First-principles data

1. SrDy2O4 in Pnma, at 300 K: r²SCAN cubic forces at classical thermal displacements percent of harmonic 15, four phonon percent of heat carrying phonons scattering 9, tunnelling percent of conductivity 9